Calculated properties

## pristine wurtzite ZnO(10-10), ligand transfer O* + PF5 → O-PF4* + F*, which hands F to a top Zn atom (originally bonded to 3 O), lateral cell area of 1.34 nm²
rev-vdW-DF2//r2SCAN+rVV10 results
remark: not checked against measurements
activation barrier (from the adsorbed state): 0.38 eV
transition-state energy (relative to the separated reactants): -1.21 eV
reverse barrier: 0.35 eV

## Si(110) with a monolayer of H (one on each outermost Si atom), etch step (*Si)Si(OH)3 + H2O2(g) → *Si(OH) + Si(OH)4(g) (H2O2 breaking the last Si-Si back bond; once the site has reacted with 2 H2O), periodic slab with a lateral area of 1.25 nm²
r2SCAN+rVV10 results
remark: may include the relief of strain in an etched pit
zero-point correction to the reaction energy (from the separated reactants to the separated products): 0.02 eV

## free-standing (100) slab of polar orthorhombic (Pca21) HfO$_{2}$ with 6 cation layers, Ps ∥ c, clean 1×2 surface supercell, 1 Y_Hf and 1 H_i per 51 Å² cell, placed in the surface cation layer
PBEsol on r2SCAN+rVV10 geometries results
remark: not checked against measurements; the doped film is only metastable
solution energy (taking up bixbyite Y2O3 and H2O and giving off monoclinic HfO2): -1.415 eV per Y
change on doping in the vacuum-level step (face near the dopants minus far face): -1.31 eV

## bare hexagonal La2O3(0001), reacted H2S (split into SH (on La) and H (on O)), coverage 0.83 per nm²
r2SCAN on r2SCAN+rVV10 geometries results
remark: other products may be lower
shift of the vacuum level by the adsorbate (relative to the adsorbate-free surface): 0.12 eV

## the reaction Ir(EtCp)(chd)* + O* → Ir(cyclo[CH2CHCHCHCHCH])(EtCp)* + OH* on Ir(111), chd: 1,3-cyclohexadiene
harmonic transition-state theory on optB88-vdW//rev-vdW-DF2 results
remark: the same calculation in rev-vdW-DF2 missed its lab check on barriers; an adsorbate's ring lies on the surface, and has nearly left its metal
log10 of the backward rate constant in s⁻¹ (300 °C, per site at unit coverages): -15.4

## α-Al$_{2}$O$_{3}$ [R-3c], substitutional rhenium impurity at the aluminum site (Re$_{\mathrm{Al}}$), lowest-energy configuration for each charge state
r²SCAN results
remark: not checked against measurements
relaxation volume (charge +1, Fermi level at the valence band top): 8.2 Å³
relaxation volume (charge +1, Fermi level at the conduction band bottom): 16.2 Å³

## amorphous Ga-Zn oxide (Ga:Zn = 5:1), Ga atom (bonded to 5 O; 3.34 Å from the defect) at an O vacancy holding one H (charge +1; as H on metal; the missing O was bonded to 3 Ga; nearest metals Ga at 1.6 Å, Ga at 2.0 Å, Ga at 3.0 Å, Ga at 3.1 Å and Zn at 3.3 Å)
r²SCAN results
remark: such values missed their lab check; a learned potential made the glass; includes a lasting rearrangement of the glass
quadrupole coupling C_Q of ⁷¹Ga: -17.6 MHz
field-gradient asymmetry η: 0.84

## Si dangling bond (backed by two Si and one O) with Sb in place of the Si near the interface of SiO2 on Si0.75Ge0.25(001) strained to Si, at a depth of 0.8 Å in the Si$_{0.75}$Ge$_{0.25}$ from interface 2
HSE results
remark: one site in one model
net spin moment (charge state 0): 0.00 μB
length of the Sb atom's shortest bond, to O (charge state 0): 1.982 Å
intrinsic atomic orbital (IAO) charge of the Sb atom (charge state 0): 0.61 e

## BN [F-43m], C on N's site next to C on N's site, charge +1, spin 1/2, about C2v symmetry, nucleus: B with 3 N at 1.56 to 1.57 Å and 1 C at 1.57 Å, 1.57 Å from the atom with the most spin, mean of 4 alike
r2SCAN on HSE06 geometries results
quadrupole coupling eQVzz/h of ¹¹B: -1.13 MHz
net spin on the atom (in its Voronoi cell): 0.002 electrons

## antipolar orthorhombic Hf$_{0.5}$Zr$_{0.5}$O$_{2}$ (Pbca) with 3.12 cat.% Al, 3.12 cat.% Gd and charge-compensating oxygen vacancies (1.56% of O sites), relaxed lattice parameters and positions (zero stress), one Hf$_{15}$Zr$_{15}$AlGdO$_{63}$ SQS, no configurational averaging
r²SCAN results
remark: not checked against measurements
energy relative to the polar Pca21 phase: -12.0 meV per formula unit

## isolated Cu(ads) at step B (triangular microfacet) of Os(0001)
RPBE results
remark: the same calculation in r2SCAN+rVV10 missed its lab check on barriers
hopping barrier on the upper terrace: 0.136 eV
hopping barrier along the step's foot: 0.439 eV
barrier for descending the step by a hop, from its upper edge: 0.381 eV
Ehrlich-Schwoebel barrier by a hop (descent saddle less terrace saddle): 0.245 eV

## orthorhombic AlCu$_{3}$ [Pmmn], unsupported nanowire of diameter 0.49 nm with its axis along [010], made, stoichiometry Al$_{2}$Cu$_{6}$, 8 atoms per cell along the wire, b longer than a
PBEsol on rescaled r2SCAN geometries results
remark: this method missed its lab check on elements' work functions; run without spin, though it may be magnetic
work function: 4.29 eV

## gaseous BMeF2, name: difluoro(methyl)borane
G0W0@ωB97X-D3(BJ)//ωB97X-D3(BJ) results
binding energy of occupied level 7 (counted from the highest, with levels of like energy grouped): 18.7 eV
binding energy of occupied level 8 (counted from the highest, with levels of like energy grouped): 20.0 eV

## amorphous Ga-Zn-O with Ga:Zn = 1:5, Zn atom (bonded to 3 O; 3.50 Å from the defect) at an O vacancy holding two H (charge +2; as one H on metal and a hydroxyl; the missing O was bonded to 1 Ga and 3 Zn; nearest metals Ga at 1.8 Å, Zn at 1.9 Å, Zn at 2.5 Å, Ga at 3.2 Å and Zn at 3.2 Å)
HSE06 on r2SCAN geometries results
remark: such values missed their lab check; a learned potential made the glass
quadrupole coupling C_Q of ⁶⁷Zn: 58.3 MHz

## OH/H-terminated Si$_{0.5}$Ge$_{0.5}$(100) (OH on Si and H on Ge of each dimer, alternating sides along the row), C atom (in CO; bonded to O, and to Si and Ge of the surface) of reacted CO (inserted into a surface Ge-Si bond), adsorbed at a surface density of 0.82 × 10¹⁴ per cm²
r2SCAN ΔSCF on r2SCAN+rVV10 geometries results
remark: not checked against measurements; one random arrangement of the alloy; other products may be lower; less sure, as electrons probably drifted into a level that the hole pulls down
core-level C 1s binding-energy shift (relative to C bonded to O in gaseous CO): -6.53 eV
final-state (screening) part of the C 1s shift (relative to C bonded to O in gaseous CO): -5.84 eV

## TiSi2 [Cmcm], N trapped at a vacancy of Si, the lowest of the inequivalent Si sites, N next to 3 Si and 2 Ti, including the vacancy's formation, N taken from NH3 with release of H2, removed Si referred to the pure element
PBEsol on rescaled r2SCAN geometries results
remark: not checked against measurements
solution energy (without zero-point energy): 2.70 eV
solution energy (with zero-point energy from r2SCAN): 2.30 eV

## gas-phase dissociative ionization e⁻ + P(NH2)(NHtBu)2 → P(NH2)(NHtBu) + NHtBu⁺ (rearranged) + 2 e⁻
ωB97M-V//ωB97X-D3(BJ) results
remark: not checked against measurements
thermochemical threshold energy at 0 K: 8.19 eV

## CHOH* on Mo(321) at an acac precoverage of 1.8 nm⁻², 1.67 nm² cell, acac: acetylacetonate
rev-vdW-DF2 results
remark: the layer has a lower arrangement that the search missed
shortest bond from adsorbate C to surface Mo: 2.10 Å
shortest bond from adsorbate O to surface Mo: 2.30 Å
C-H bond length within the adsorbate: 1.10 Å
C-O bond length within the adsorbate: 1.46 Å
O-H bond length within the adsorbate: 0.99 Å

## clean InAs(001)-β2(2×4), reaction GaCl3(g) → GaCl2* + Cl* (dissociative adsorption) at the two atoms of one dimer (bare As and bare As), the dimer is a top one, 2.96 nm² cell
transition-state theory on rev-vdW-DF2//r2SCAN+rVV10 results
remark: r2SCAN+rVV10 missed its lab check on barriers; a lower path may exist
log10 of the rate of crossing the barrier in s⁻¹ (from the gas at 1 Torr, per free site, 400 °C): -0.5
log10 of the rate of crossing the barrier in s⁻¹ (from the gas at 1 Torr, per free site, 550 °C): 0.0
log10 of the rate of crossing the barrier in s⁻¹ (from the gas at 1 Torr, per free site, 700 °C): 0.3
log10 of the rate constant of crossing the barrier in s⁻¹ (from the adsorbed state, 400 °C): 0.5
log10 of the rate constant of crossing the barrier in s⁻¹ (from the adsorbed state, 550 °C): 2.9
log10 of the rate constant of crossing the barrier in s⁻¹ (from the adsorbed state, 700 °C): 4.5

## amorphous In-Ga-O with In:Ga = 2:1, In atom (bonded to 5 O and 1 H; to 6 O without the defect; 2.31 Å from the defect) at an O vacancy holding one H (charge +1; as H on metal; the missing O was bonded to 4 In; nearest metals In at 2.1 Å, In at 2.1 Å, In at 2.4 Å, In at 2.5 Å and Ga at 3.4 Å)
HSE06 on r2SCAN geometries results
remark: such values missed their lab check, which had only other elements; a learned potential made the glass
quadrupole coupling C_Q of ¹¹⁵In: 223 MHz

## gallium-doped Hf$_{0.5}$Zr$_{0.5}$O$_{2}$, antipolar orthorhombic phase (Pbca), 12.5% of cation sites doped, 3.12% of oxygen sites vacant as compensation, polar-phase (001) in-plane lattice, ε$_{∥}$ = -2%, this phase in its lowest-energy epitaxial orientation, single quasirandom Hf$_{14}$Zr$_{14}$Ga$_{4}$O$_{62}$ supercell
HSE06 on r2SCAN+rVV10 geometries results
remark: not checked against measurements
highest filled level relative to the polar Pca21 film's (aligned at the anions): -0.03 eV
lowest empty level relative to the polar Pca21 film's (aligned at the anions): -0.02 eV

## a-Ga$_{2}$O$_{3}$, Ga atom (bonded to 4 O; 3.59 Å from the defect) at an O vacancy with one H 2.5 Å away (charge -1; as H on metal; the missing O was bonded to 3 Ga; the metals nearest to the vacant site are Ga at 1.1 Å, Ga at 1.6 Å, Ga at 2.5 Å, Ga at 3.1 Å and Ga at 3.4 Å)
r²SCAN results
remark: not checked against measurements; a learned potential made the glass; metals trap two of the electrons; without the cell's charged background, about 0.2 eV higher per unit of positive charge; with the core hole its sign may differ
initial-state Ga 1s binding-energy shift (relative to its element's mean in the defect-free film): 0.46 eV
initial-state Ga 1s binding-energy shift (relative to the same atom without the defect): 0.15 eV

## amorphous In-Zn-O with In:Zn = 1:2, Zn atom (bonded to 5 O at 2.02 to 2.19 Å), defect-free, melt-quenched sample 6
r²SCAN results
remark: such values missed their lab check; a learned potential made the glass
quadrupole coupling C_Q of ⁶⁷Zn: 20.5 MHz
field-gradient asymmetry η: 0.31

## Sb$_{2}$Te$_{3}$, struck Te lattice atom, tetradymite structure, 3 bonded Sb neighbours, 140-atom simulation cell, 0 K, lattice from r2SCAN+rVV10, PKA velocity along [-1 0.34 0.66 -0.45], misaligned 100° from the nearest bond direction, straight-line closest approach 1.7 Å to the Te atom 3.5 Å downstream, single MD trajectory after a 17.2 eV recoil
r2SCAN molecular dynamics results
time of the highest potential energy: 199.1 fs
distance of the struck atom from its site (at the highest potential energy): 3.46 Å
closest Sb-Sb approach in the cell: 3.15 Å
closest Sb-Te approach in the cell: 2.31 Å
closest Te-Te approach in the cell: 2.18 Å